{"formula": "Ti₈Fe₃CoIn₄", "sg": "#1", "xc": "hybrid DFT (HSE06)", "remark": "doubtful: it includes the strain energy of another functional's geometry", "enthalpy of mixing ΔH_mix from the C2/m end members Ti₂CoIn and Ti₂FeIn [meV/atom]": 14.68}